DFT results

| formula | symmetry | case | functional | remark | peak photon energy emitted if hole capture by the -1 charge state is radiative [eV] |
|---|---|---|---|---|---|
| rhombohedral LaAlO3 | R-3c | Fe on Al's site | r2SCAN with HSE06 band edges | such peaks were too low in GaN; this method missed its lab check on levels | 2.95 |